First-principles data

With r2SCAN, we obtain for Y3NiAl3Si2 (P-62m) a volume-normalized absorption cross section of a small nanosphere in water (400–700 nm) of 11 μm²/μm³ and a volume-normalized absorption cross section of a small nanosphere in water (700–1350 nm) of 4.3 μm²/μm³.